Simulation summary

crystal; space group; functional; remark; result; experiment
IrNi3; C2/m, monoclinic; DFT-r2SCAN; -; "C11 445 GPa; C12 132 GPa; C13 145 GPa; C22 437 GPa; C23 189 GPa; C33 400 GPa"; -
O14Pu3Rb2Se2; P-1, triclinic; DFT-HSE06; -; calculated minimum direct energy gap 2.78 eV; -
CaSiZn; P63/mmc, hexagonal; DFT-r2SCAN; -; "R(450 nm) 44 %; R(550 nm) 58 %; R(633 nm) 58 %; R(650 nm) 56 %"; -
AsInSeSn; P3m1, trigonal; r2SCAN+rVV10 shifted to the HSE06 gap; -; "calculated optical absorption onset relative to Eg 0.08 eV; photon energy at which the direct absorption coefficient reaches 10 μm⁻¹ 1.86 eV; direct absorption coefficient at 589 nm 17 per μm; ideal solar cell efficiency for a 0.5 μm thick absorber with direct absorption only 14.3 %"; -
ordered LaIn0.5Al2.5; Amm2, orthorhombic; DFT-r2SCAN; -; "plasma frequency ωp 3.31 eV; RMS Fermi velocity 5.36 ×10⁵ m/s; interconnect figure of merit ρλ 25.7 ×10⁻¹⁶ Ω m²; minimum plasma energy ħω_p 2.59 eV; largest intraband plasma frequency 4.41 eV; ρ0λ along the best axis 14.8 ×10⁻¹⁶ Ω m²"; -
In5Ti7; C2/m, monoclinic; DFT-r2SCAN; -; "plasma frequency ωp 1.29 eV; RMS Fermi velocity 1.28 ×10⁵ m/s; interconnect figure of merit ρλ 40.9 ×10⁻¹⁶ Ω m²; minimum plasma energy ħω_p 1.05 eV; largest intraband plasma frequency 1.47 eV; ρ0λ along the best axis 31.5 ×10⁻¹⁶ Ω m²"; -
VMo; Imma; DFT-r2SCAN; -; "R(450 nm) 58 %; R(550 nm) 61 %; R(633 nm) 60 %; R(650 nm) 61 %"; -
ordered Rb1.5K0.5MgCl4; P-3m1, trigonal; r2SCAN+rVV10; -; "hole effective mass mh* in the (001) plane 29 m0; c-axis hole effective mass 35 m0"; -
MgO4Ti2; I41/a, tetragonal; r2SCAN+U; -; "hole effective mass mh* in the (001) plane 34 m0; c-axis hole effective mass 6.6 m0"; -
O3RaTi; Pm-3m, cubic; DFT-r2SCAN; -; ΔE(VB1–VB2) 0.00 eV; -
Cu6NiPd2; C2/m, monoclinic; DFT-r2SCAN; -; B0 171 GPa; -
half-Heusler BiRhTi; -; r2SCAN shifted to the HSE06 gap; -; "direct absorption coefficient at 589 nm 11 per μm; ideal solar cell efficiency for a 0.5 μm thick absorber with direct absorption only 11.7 %"; -
LaY5Rh6; Immm; DFT-r2SCAN; -; "interband imaginary permittivity ε″ at 0.5 eV 79; interband imaginary permittivity ε″ at 0.75 eV 43; interband imaginary permittivity ε″ at 1 eV 31; interband imaginary permittivity ε″ at 1.25 eV 21; interband imaginary permittivity ε″ at 1.5 eV 16; interband imaginary permittivity ε″ at 2 eV 9.6"; -
InLiMo2O8; C2/c, monoclinic; DFT-r2SCAN; -; "electron effective mass along a direction 18° from [100] 2.0 m0; conduction-band effective mass along b 6.0 m0; effective electron mass at 18° to the ab-plane normal 9.8 m0"; -
Al3Ir2PdY3; P-62m, hexagonal; DFT-r2SCAN; -; "width of the hyperbolic frequency range 0.00 eV; mean interband ε″ (800–2500 nm) 40"; -
AuTi2Zn; Pmmm, orthorhombic; DFT-r2SCAN; -; largest local spin moment inside an integration sphere 0.77 μ_B; -
HfLiNO; P4/mmm, tetragonal; DFT-r2SCAN; -; "hole effective mass mh* in the (001) plane 0.16 m0; c-axis hole effective mass 1.8 m0"; -
Nb4VRu5; P4/mmm; DFT-r2SCAN; -; "unscreened Drude ħω_p 4.94 eV; lowest bare plasma energy over all polarisations 3.53 eV; lowest plasmon frequency 10.52 eV; solar energy absorption of an opaque layer 36 %; VLT (10 nm film) 12 %; width of the hyperbolic frequency range 0.00 eV"; -
InNaO8Pd6; Pm-3, cubic; DFT-r2SCAN; -; "solar energy absorption of an opaque layer 63 %; VLT (10 nm film) 40 %; mean interband ε″ (800–2500 nm) 8.8"; -
Hf4NiSi; P4/mcc, tetragonal; DFT-r2SCAN; -; site-resolved magnetic moment (Hf) 0.05 μ_B; -
Ag2Cu3Pd2; C2/m, monoclinic; DFT-r2SCAN; -; "first-neighbor distance r(Cu–Cu) 2.56 angstrom; first-neighbor distance r(Pd–Cu) 2.56 angstrom; first-neighbor distance r(Cu–Ag) 2.67 angstrom"; -
C2SbTeZr4; P-6m2, hexagonal; DFT-r2SCAN; -; "unscreened Drude ħω_p 3.70 eV; lowest bare plasma energy over all polarisations 2.76 eV; lowest plasmon frequency 18.35 eV; −Re(ε)/Im(ε) at a wavelength of 633 nm 0.12; solar energy absorption of an opaque layer 47 %; VLT (10 nm film) 36 %"; -
BiHgSbS4; C2/m; r2SCAN+rVV10 shifted to the HSE06 gap; -; "principal index of refraction at λ = 589 nm with vibration direction 15° from c 3.50; RI at 589 nm (vibration direction 14° from a) 3.71; n (E ∥ b, λ = 589 nm) 3.84"; -
YAu4Ga2Al; R-3m; DFT-r2SCAN; -; "plasma frequency ωp 5.50 eV; RMS Fermi velocity 8.09 ×10⁵ m/s; interconnect figure of merit ρλ 13.9 ×10⁻¹⁶ Ω m²; minimum plasma energy ħω_p 4.60 eV; largest intraband plasma frequency 5.90 eV; ρ0λ along the best axis 12.5 ×10⁻¹⁶ Ω m²"; -
AgC2O6Rb2; C2/m, monoclinic; DFT-r2SCAN; -; "first-neighbor distance r(C–O) 1.25 angstrom; first-neighbor distance r(Ag–O) 2.15 angstrom; first-neighbor distance r(Rb–O) 2.83 angstrom"; -
CsPrCdSe3; Cmcm; r2SCAN+rVV10; 4f levels left out; "distance to the convex hull 0.0 meV per atom; crystal density 5.26 g/cm^3"; density = 5.318 g/cm³ (orthorhombic, 153 K, calculated from X-ray cell)
B2Eu3Ni13; P6/mmm, hexagonal; DFT-r2SCAN; -; "C11 224 GPa; C12 93.7 GPa; C13 102 GPa; C33 281 GPa; C44 71.4 GPa"; -
SrMg5Pt2; Immm; DFT-r2SCAN; -; "C11 75.0 GPa; C12 37.1 GPa; C13 35.2 GPa; C22 107 GPa; C23 34.1 GPa; C33 71.4 GPa"; -
C3Hf2Mo; P-3m1, trigonal; DFT-r2SCAN; -; volume per atom 11.7 Å³ per atom; -
Nb2Ta2Ti5; P-1, triclinic; DFT-r2SCAN; -; "plasma frequency ωp 2.62 eV; RMS Fermi velocity 1.93 ×10⁵ m/s; interconnect figure of merit ρλ 15.2 ×10⁻¹⁶ Ω m²; minimum plasma energy ħω_p 2.41 eV; largest intraband plasma frequency 2.78 eV; ρ0λ along the best axis 14.2 ×10⁻¹⁶ Ω m²"; -
CuGa3Ti2; Cm, monoclinic; DFT-r2SCAN; -; B0 128 GPa; -
SSb4Te2; R-3m, rhombohedral; DFT-HSE06; -; calculated SOC-corrected band gap 0.19 eV; -